First-principles data

HSE06 (relaxed in HSE06) run on missing oxygen atom in amorphous In-Ga-Zn oxide with In, Ga and Zn in the atomic ratio 5:1:3, EF − E_CBM = 0, Δμ = 0 with respect to ½O2 (remark: a learned potential made the glass; not checked against measurements; some of its traps are shallow in r2SCAN, and may ionise in a larger cell) finished: standard deviation of the site-dependent formation energy for the charge state q = 0 = 0.38 eV
HSE06 (relaxed in HSE06) run on H-occupied O vacancy in amorphous In-Ga oxide with In:Ga = 2:1, EF at the CBM, chemical potentials referenced to ½O2 and ½H2 (remark: a learned potential made the glass; not checked against measurements; some of its traps are shallow in r2SCAN, and may ionise in a larger cell) finished: standard deviation of the site-dependent formation energy for the charge state q = -1 = 0.47 eV
DFT (r2SCAN) run on an O vacancy holding two H in amorphous In-Zn oxide (In:Zn = 1:2), Fermi level at the conduction band minimum, against ½O2 and ½H2 (remark: a learned potential made the glass; not checked against measurements) finished: standard deviation of the site-dependent formation energy for the charge state q = +2 = 0.29 eV, standard deviation of the site-dependent formation energy for the charge state q = 0 = 0.54 eV
hybrid DFT (HSE06) run on an O vacancy in amorphous InGaZnO4 of low density (5.53 g/cm³), Fermi level at the conduction band minimum, against ½O2 (remark: a learned potential made the glass; not checked against measurements; some of its traps are shallow in r2SCAN, and may ionise in a larger cell) finished: standard deviation of the site-dependent formation energy for the charge state q = 0 = 0.45 eV
DFT (r2SCAN) run on Cl interstitial in an amorphous In-Zn mixed oxide (In:Zn = 1:1 by moles of metal), EF − E_CBM = 0, Δμ = 0 with respect to ½Cl2 (remark: a learned potential made the glass; not checked against measurements) finished: standard deviation of the site-dependent formation energy for the charge state q = -1 = 0.35 eV
HISS run on F dopant at the O site of amorphous In-Zn-O with cation ratio In:Zn = 1:5, EF at the CBM, chemical potentials referenced to ½F2 and ½O2 (remark: a learned potential made the glass; not checked against measurements; some of its traps are shallow in r2SCAN, and may ionise in a larger cell) finished: standard deviation of the site-dependent formation energy for the charge state q = -1 = 0.64 eV
HSE06 (relaxed in HSE06) run on H-occupied O vacancy in amorphous Ga-Zn oxide with Ga:Zn = 1:2, EF at the CBM, chemical potentials referenced to ½O2 and ½H2 (remark: a learned potential made the glass; not checked against measurements) finished: standard deviation of the site-dependent formation energy for the charge state q = +1 = 0.34 eV
DD-PBE0 run on F on O's site in amorphous In-Ga-Zn oxide (In:Ga:Zn = 3:1:2), Fermi level at the conduction band minimum, against ½F2 and ½O2 (remark: a learned potential made the glass; not checked against measurements; some sites trap no further electrons; some of its traps are shallow in r2SCAN, and may ionise in a larger cell) finished: standard deviation of the site-dependent formation energy for the charge state q = -1 = 0.65 eV
DD-PBE0 run on Cl_O in amorphous In-Ga-Zn-O (In:Ga:Zn = 2:3:1), EF at the CBM, chemical potentials referenced to ½Cl2 and ½O2 (remark: a learned potential made the glass; not checked against measurements) finished: standard deviation of the site-dependent formation energy for the charge state q = +1 = 0.40 eV
hybrid DFT (HSE06) run on hydrogen interstitial (H_i) in a-In-Ga-Zn-O with In:Ga:Zn = 1:2:1, EF − E_CBM = 0, Δμ = 0 with respect to ½H2 (remark: a learned potential made the glass; not checked against measurements) finished: standard deviation of the site-dependent formation energy for the charge state q = +1 = 0.27 eV, std. dev. of ΔEf among defect sites (charge state -1, only hydride sites kept at -1) = 0.38 eV
HISS run on hydrogen interstitial (H_i) in a-In-Ga-Zn-O with In:Ga:Zn = 2:2:1, EF − E_CBM = 0, Δμ = 0 with respect to ½H2 (remark: a learned potential made the glass; not checked against measurements; some of its traps are shallow in r2SCAN, and may ionise in a larger cell) finished: standard deviation of the site-dependent formation energy for the charge state q = -1 = 0.47 eV
DFT (r2SCAN) run on Cl_O in amorphous In-Ga-Zn-O (In:Ga:Zn = 1:1:4), EF at the CBM, chemical potentials referenced to ½Cl2 and ½O2 (remark: a learned potential made the glass; not checked against measurements) finished: standard deviation of the site-dependent formation energy for the charge state q = +1 = 0.65 eV
DD-PBE0 run on H interstitial in an amorphous In-Ga mixed oxide (In:Ga = 1:5 by moles of metal), EF − E_CBM = 0, Δμ = 0 with respect to ½H2 (remark: a learned potential made the glass; not checked against measurements) finished: standard deviation of the site-dependent formation energy for the charge state q = +1 = 0.30 eV, std. dev. of ΔEf among defect sites (charge state -1, only hydride sites kept at -1) = 0.27 eV
DFT (r2SCAN) run on F occupying the oxygen site in a-Ga2O3, EF at the CBM, chemical potentials referenced to ½F2 and ½O2 (remark: a learned potential made the glass; not checked against measurements) finished: standard deviation of the site-dependent formation energy for the charge state q = +1 = 0.39 eV, standard deviation of the site-dependent formation energy for the charge state q = -1 = 0.35 eV
HISS run on N dopant at the O site of amorphous Ga-Zn-O with cation ratio Ga:Zn = 1:5, EF at the CBM, chemical potentials referenced to ½N2 and ½O2 (remark: a learned potential made the glass; not checked against measurements, and a related check on crystals missed) finished: standard deviation of the site-dependent formation energy for the charge state q = +1 = 0.64 eV, standard deviation of the site-dependent formation energy for the charge state q = -1 = 0.33 eV
DD-PBE0 run on O vacancy occupied by a single H atom in amorphous In-Ga-Zn-O (In:Ga:Zn = 10:1:1), EF at the CBM, chemical potentials referenced to ½O2 and ½H2 (remark: a learned potential made the glass; not checked against measurements; some of its traps are shallow in r2SCAN, and may ionise in a larger cell) finished: standard deviation of the site-dependent formation energy for the charge state q = -1 = 0.77 eV
hybrid DFT (HSE06) run on Cl on O's site in amorphous In-Ga-Zn oxide (In:Ga:Zn = 3:2:1), Fermi level at the conduction band minimum, against ½Cl2 and ½O2 (remark: a learned potential made the glass; not checked against measurements; some of its traps are shallow in r2SCAN, and may ionise in a larger cell) finished: standard deviation of the site-dependent formation energy for the charge state q = -1 = 0.78 eV
DD-PBE0 run on O vacancy occupied by a single H atom in amorphous In-Ga-Zn-O (In:Ga:Zn = 4:2:3), EF at the CBM, chemical potentials referenced to ½O2 and ½H2 (remark: a learned potential made the glass; not checked against measurements) finished: standard deviation of the site-dependent formation energy for the charge state q = +1 = 0.30 eV
hybrid DFT (HSE06) run on O vacancy binding two H atoms in amorphous In-Ga-Zn-O (In:Ga:Zn = 2:1:1), EF at the CBM, chemical potentials referenced to ½O2 and ½H2 (remark: a learned potential made the glass; not checked against measurements) finished: standard deviation of the site-dependent formation energy for the charge state q = +2 = 0.60 eV, standard deviation of the site-dependent formation energy for the charge state q = 0 = 0.39 eV
hybrid DFT (HSE06) run on an O vacancy holding two H in amorphous Ga-Zn oxide (Ga:Zn = 5:1), Fermi level at the conduction band minimum, against ½O2 and ½H2 (remark: a learned potential made the glass; not checked against measurements) finished: standard deviation of the site-dependent formation energy for the charge state q = +2 = 0.60 eV, standard deviation of the site-dependent formation energy for the charge state q = 0 = 0.64 eV
hybrid DFT (HSE06) run on oxygen vacancy (V_O) in a-In2O3, EF − E_CBM = 0, Δμ = 0 with respect to ½O2 (remark: a learned potential made the glass; not checked against measurements; some of its traps are shallow in r2SCAN, and may ionise in a larger cell) finished: standard deviation of the site-dependent formation energy for the charge state q = 0 = 0.34 eV
hybrid DFT (HSE06) run on O vacancy occupied by a single H atom in amorphous In-Ga-Zn-O (In:Ga:Zn = 1:1:2), EF at the CBM, chemical potentials referenced to ½O2 and ½H2 (remark: a learned potential made the glass; not checked against measurements; some of its traps are shallow in r2SCAN, and may ionise in a larger cell) finished: standard deviation of the site-dependent formation energy for the charge state q = -1 = 0.52 eV
DFT (r2SCAN) run on interstitial H in amorphous In-Ga oxide (In:Ga = 1:1), Fermi level at the conduction band minimum, against ½H2 (remark: a learned potential made the glass; not checked against measurements) finished: standard deviation of the site-dependent formation energy for the charge state q = +1 = 0.24 eV, std. dev. of ΔEf among defect sites (charge state -1, only hydride sites kept at -1) = 0.25 eV
DD-PBE0 run on interstitial Cl in amorphous In-Ga oxide (In:Ga = 3:1), Fermi level at the conduction band minimum, against ½Cl2 (remark: a learned potential made the glass; not checked against measurements) finished: standard deviation of the site-dependent formation energy for the charge state q = -1 = 0.28 eV
hybrid DFT (HSE06) run on an O vacancy holding one H in amorphous In-Zn oxide (In:Zn = 2:1), Fermi level at the conduction band minimum, against ½O2 and ½H2 (remark: a learned potential made the glass; not checked against measurements) finished: standard deviation of the site-dependent formation energy for the charge state q = +1 = 0.26 eV
HSE06 (relaxed in HSE06) run on Cl_O in amorphous In-Ga-Zn-O (In:Ga:Zn = 5:1:6), EF at the CBM, chemical potentials referenced to ½Cl2 and ½O2 (remark: a learned potential made the glass; not checked against measurements; some sites trap no further electrons) finished: standard deviation of the site-dependent formation energy for the charge state q = +1 = 0.37 eV
HISS run on F_O in amorphous In-Ga-Zn-O (In:Ga:Zn = 2:1:3), EF at the CBM, chemical potentials referenced to ½F2 and ½O2 (remark: a learned potential made the glass; not checked against measurements) finished: standard deviation of the site-dependent formation energy for the charge state q = +1 = 0.53 eV
HSE06 (relaxed in HSE06) run on H interstitial in an amorphous In-Zn mixed oxide (In:Zn = 5:1 by moles of metal), EF − E_CBM = 0, Δμ = 0 with respect to ½H2 (remark: a learned potential made the glass; not checked against measurements) finished: standard deviation of the site-dependent formation energy for the charge state q = +1 = 0.26 eV, std. dev. of ΔEf among defect sites (charge state -1, only hydride sites kept at -1) = 0.36 eV
DD-PBE0 run on missing oxygen atom in amorphous In-Ga-Zn oxide with In, Ga and Zn in the atomic ratio 2:1:2, EF − E_CBM = 0, Δμ = 0 with respect to ½O2 (remark: a learned potential made the glass; not checked against measurements) finished: standard deviation of the site-dependent formation energy for the charge state q = +2 = 0.66 eV
HSE06 (relaxed in HSE06) run on O vacancy occupied by a single H atom in amorphous In-Ga-Zn-O (In:Ga:Zn = 3:1:1), EF at the CBM, chemical potentials referenced to ½O2 and ½H2 (remark: a learned potential made the glass; not checked against measurements) finished: standard deviation of the site-dependent formation energy for the charge state q = +1 = 0.44 eV
HSE06 (relaxed in HSE06) run on two H at a single O vacancy site in amorphous Ga Zn oxide with Ga and Zn in the atomic ratio 2:1, EF at the CBM, chemical potentials referenced to ½O2 and ½H2 (remark: a learned potential made the glass; not checked against measurements) finished: standard deviation of the site-dependent formation energy for the charge state q = +2 = 0.59 eV, standard deviation of the site-dependent formation energy for the charge state q = 0 = 0.24 eV
DFT (r2SCAN) run on N_O in amorphous In-Ga-Zn-O (In:Ga:Zn = 4:1:1), EF at the CBM, chemical potentials referenced to ½N2 and ½O2 (remark: a learned potential made the glass; not checked against measurements, and a related check on crystals missed; a single hole may be bound too weakly) finished: standard deviation of the site-dependent formation energy for the charge state q = 0 = 0.18 eV